Calculated properties

According to rev-vdW-DF2, the band of the Si-O stretch of OH bonded to In and Si (mixed with the motion of the slab's own bonds; one mode per cell) at the reacting site before the step In-O-H* + HfCl4 → In-O-HfCl3* + HCl (earlier: InMe3 binds at O-H and loses Me as CH4, then H2O replaces the grafted group's Me with OH, releasing CH4 (twice)) on alpha-cristobalite SiO$_2$ (101) surface carrying 4.9 × 10¹⁴ single silanols/cm² (lateral cell size 1.6 nm²) has an average bond length for the stretching mode of 1.694 Å.
At the rev-vdW-DF2 level, the band of the antisymmetric Zn-O stretch of O bonded to two Zn and Zr (one mode per cell) at the reacting site before the step O-ZrCl3* + H2O → O-ZrCl2(OH)* + HCl (earlier: ZrCl4 binds at O-H and loses Cl as HCl) on a-InGaZnO$_4$ terminated by OH at an areal density of 6.9 nm⁻² (lateral cell size 1.2 nm²) (remark: one small patch, and a learned potential made the glass; other bonds also changed, which the equation doesn't show) shows an average bond length for the stretching mode of 1.991 Å.